At the DFT (r2SCAN) level, ordered Ti0.5Zr0.5C (P4/mmm) shows a DOS within ~0.2 eV of EF of 0.134 states/eV per atom.
According to DFT (LDA), ordered PtGe0.5Si0.5 (Pmc21) (+1.5% uniaxial strain along [010], other dimensions held) has a ⟨dNN⟩ of 2.435 Å, a shortest bond length from Si to its first coordination sphere of 2.400 Å and a longest Si bond length in the first coordination shell of 2.950 Å.
At the DFT (LDA) level, Al2PAs (P3m1) shows a V/N of 21.1 Å^3/atom.
At the r²SCAN+SOC level, pyrite-type palladium diselenide shows a DOS within ~0.4 eV of EF of 0.539 states/eV per atom.